DFT results

GFN1-xTB (tight binding) run on karrooite (magnesium dititanate) (Cmcm, No. 63), (010) biaxial strain, ε = +1.6% finished: theoretical smallest valence-to-conduction band gap at the same k-point = 1.825 eV [observed: unstrained MgTi2O5 (Cmcm): band gap = 3.6 eV (298 K)]